Calculated properties

| crystal | system | theory | remark | result |
|---|---|---|---|---|
| α-cristobalite SiO2(101) with 4.9 F per nm² | N atom (bonded to 2 C and Sn, and to Si of the surface) of intact adsorbed Sn(NMe2)4, coverage 0.61 per nm² | HSE06 ΔSCF on r²SCAN+rVV10 geometries | its lab check passed, but had no case like this | BE(N 1s) relative to E$_{vac}$ of the surface prior to adsorption (single-line experimental calibration) 405.51 eV |
| amorphous Si$_{3}$N$_{4}$ (F: 4.3 nm⁻², NH: 4.3 nm⁻²) | surface N atom (bonded to H and 2 Si, and to Al of the adsorbate; 0.8 Å below the adsorbate-free surface's top heavy atom) beside intact adsorbed AlMe2Cl, 0.86 nm⁻² coverage | HSE06 ΔSCF on r²SCAN+rVV10 geometries | its lab check passed, but had no case like this; one small patch, and a learned potential made the glass; the surface is metastable, as it has a lower form | BE(N 1s) relative to E$_{vac}$ of the surface prior to adsorption (single-line experimental calibration) 403.79 eV; N 1s binding energy shift relative to the substrate peak 0.88 eV |